DFT results

| crystal | symmetry | case | theory | remark | substitution energy [eV] |
|---|---|---|---|---|---|
| PdTe₂ | Pa3̄, No. 205 | arsenic on the tellurium site (AsTe), 1 in 16 | rev-vdW-DF2 | doubtful | 0.28 |
| MnFe2NiB2 | Fmm2 | Cu substituting for Mn, 1 in 6 | DFT-LDA | doubtful: it includes the strain energy of another functional's geometry | 0.67 |
| GaAl3 | Cmmm | Hg substituting for Al (next to 8 Al and 4 Ga), 1 in 24 | DFT (PBE) | doubtful: it includes the strain energy of another functional's geometry | 0.55 |
| willemite-II Si₃N₄ | - | carbon on the nitrogen site (CN), 1 in 16 | MACE-MPA-0 (machine-learned potential) | - | 2.45 |
| ZrSnO4 | P-3m1 | P substituting for O (next to 3 Sn), 1 in 16 | DFT-LDA | doubtful: it includes the strain energy of another functional's geometry | 5.00 |
| In₂Ga₂SSe₃ | P3m1, No. 156 | phosphorus on the sulfur site (PS), 1 in 4 | MACE-MPA-0+D3(BJ) (machine-learned potential) | - | 1.19 |
| Hf₃TaSe₇Te | P3m1, No. 156 | rhenium on the tantalum site (ReTa), 1 in 4 | PET-OMat-S (machine-learned potential) | doubtful: it includes the strain energy of another functional's geometry | 1.50 |
| ScInAl₂N₄ | I4̄, No. 82 | tin on the indium site (SnIn), 1 in 4 | PET-OMat-S (machine-learned potential) | - | 0.40 |